Computed values

the reaction Mo(CH2CHCH2)Cp(CO)2* + H* → Mo(CH2CHCH2)(CO)2* + CpH* on Mo(110) precovered with 4.6 H per nm² (cell cross-section 1.75 nm^2) was studied in harmonic transition-state theory on optB88-vdW//rev-vdW-DF2 (remark: the same calculation in rev-vdW-DF2 missed its lab check on clean surfaces' barriers; a bond is so stretched that an adsorbate may be little more than its pieces; an adsorbed state may be short-lived; the barrier may be far too high, as the path may not begin at the reactant's lowest pose; the barrier may be too low, as DFT didn't follow the whole path; DFT didn't follow the whole path; may be too fast, as any rise to the separated fragments isn't counted), where its log10 of the forward rate constant in s⁻¹ at 200 °C, per site at unit coverages equals -17.6, its log10 of the forward rate constant in s⁻¹ at 300 °C, per site at unit coverages equals -12.2 and its log10 of the forward rate constant in s⁻¹ at 400 °C, per site at unit coverages equals -8.4. The model's 2 O atoms bonded to two Zn and one In in the amorphous InGaZn4O7 in a stack of a-HfO2 on a-InGaZn4O7 was studied in PBEsol on HSE06 geometries (remark: atoms' shifts narrowly missed their lab check; one small model of the interface), where its mean O 1s chemical shift (initial state) from the average binding energy in the bulk-like region of the amorphous InGaZn4O7 equals -0.58 eV, its min ΔE_B(O 1s, initial state) relative to the amorphous InGaZn4O7 interior mean equals -0.88 eV and its maximum initial-state O 1s binding energy minus the corresponding average inside the amorphous InGaZn4O7 equals -0.28 eV.